PET-OMat-S (machine-learned potential) run on tetragonal V₃Cr₅(110) slab in P4/mmm, tetragonal, 10.1 Å thick finished: surface formation energy = 3.00 J m⁻²
PBEsol run on triclinic MgTiO₃(100) slab in P-1, triclinic, 5.0 Å thick finished: ionization potential = 5.85 eV
SevenNet-l3i5 (machine-learned potential) run on tetragonal CsTcO₄ finished: mean atomic volume = 22.7 Å³ per atom
r²SCAN run on HfTiCu in P4/mmm, Ta substituting for Hf, 1 in 8 finished: unit-cell parameter a = 3.057 Å, length of lattice vector c = 10.74 Å, mean dopant-site bond length (CN = 12) = 2.886 Å, relative variation of the volume per atom = -0.916 %
WC run on Cd4HgS5 in Imm2 finished: isotropic aggregate VS = 1.707 km/s, elastic-constant Debye temperature TD = 196.1 K
PBEsol run on monoclinic In₅Al₃N₈ in Pm, monoclinic, neutral vacancy on the In sublattice (site 1 of 4), calculated in a cell of 32 atoms finished: total spin moment per cell = 3 Bohr magnetons, largest local magnetic moment (spin contribution) = 0.515 Bohr magnetons
M06-SX run on monoclinic Mg₂Zn₄S₅Se in Cm, monoclinic, In replacing Zn (site 2 of 4), sublattice concentration 1/12 (remark: doubtful) finished: total spin moment per cell = 1 Bohr magnetons
LDA run on cubic SrTl₃(111) slab in Pm-3m, cubic, 16.9 Å thick (remark: doubtful: the cells may differ in a second way, such as a distortion that only some of them made, so their differences needn't come from the stated change) finished: DOS near EF (about ±0.2 eV) = 0.665 states/eV per atom
r²SCAN run on Y3Rh2AuZn3 in P31m, neutral Zn vacancy, 27-atom cell, from the pure elements finished: formation energy = 1.38 eV
r2SCAN+SOC run on tetragonal MgSc₂Fe(110) slab in P4/mmm, tetragonal, 4.4 Å thick finished: net spin moment = 0.29 μ_B/atom
SevenNet-0 (machine-learned potential) run on tetragonal Sr₄PbO₅ in I4, tetragonal, neutral Cu interstitial, pure-element reservoirs, 30-atom supercell finished: formation energy = 3.33 eV
PET-OMat-S+D3(BJ) (machine-learned potential) run on Hg6SSe5 in P1, P substituting for Se (site 5 of 5), 1 in 10 finished: ΔE_sub = 1.11 eV
r²SCAN run on orthorhombic ZrPtGa₂(001) slab in Pnma, orthorhombic, 9.8 Å thick finished: mean nearest-neighbour distance = 2.603 Å, extent of the slab's atomic coordinates along the surface normal = 8.645 Å, shortest interatomic distance = 2.510 Å
PBEsol run on monoclinic Mn₂Co₄AlSi in C2/m, monoclinic finished: unit-cell parameter a = 6.848 Å, b lattice parameter = 3.954 Å, length of lattice vector c = 6.848 Å, density ρ = 7.612 g/cc, mean nearest-neighbour distance = 2.390 Å, mean Si–neighbor distance (8 nearest neighbors) = 2.396 Å
PBEsol run on triclinic Pd₅Au₄Ag₂ in P-1, triclinic (remark: doubtful) finished: DOS near EF (about ±0.4 eV) = 0.623 states/eV per atom
HSE06 run on tetragonal Ta₅Cu₄Ge₄(101) slab in I4/m, tetragonal, 3.4 Å thick (remark: doubtful: it includes the strain energy of another functional's geometry) finished: surface formation energy = 2.29 J m⁻²
HSE06 run on orthorhombic CsAlCl₄ in Pnma, orthorhombic, neutral vacancy on the Al sublattice, pure-element reservoirs, 24-atom supercell (remark: doubtful: the cell, or its vacuum, may be too small for this result) finished: formation energy = 8.28 eV
PBEsol run on hexagonal Mg₃Pt₃Zn₂ in P6₃/mcm, hexagonal, Al replacing Zn, sublattice concentration 1/8 (remark: doubtful) finished: ΔE_sub = -0.76 eV
r2SCAN+D4 run on tetragonal Ba₂AgZn₃In₄ in P-4m2, tetragonal, neutral Ba antisite on the In site (site 2 of 3), calculated in a cell of 30 atoms finished: DOS near EF (about ±0.4 eV) = 0.509 states/eV per atom
HSE06+D3(BJ) run on monoclinic PdV₂Te₆ in C2/m, monoclinic, freestanding sheet, thickness of 2 layers finished: net spin moment = 0.34 μ_B/atom
HSE06 run on Al3NP2 in P3m1 finished: theoretical widest band gap in the vicinity of the Fermi level = 0.966 eV, theoretical energy gap between occupied and unoccupied states = 0.966 eV
PBEsol run on TaSi2C3 in P3m1, (11-20) surface, 4.2 Å film finished: surface formation energy = 1.39 J m⁻²
MACE-MPA-0 (machine-learned potential) run on hexagonal Ca₂RhZn₃(10-10) slab in P6₃/mmc, hexagonal, 13.8 Å thick finished: surface formation energy = 0.69 J m⁻²
PBEsol run on rhombohedral Ti₂InN(11-20) slab in R-3m, rhombohedral, 7.7 Å thick finished: surface formation energy = 1.95 J m⁻²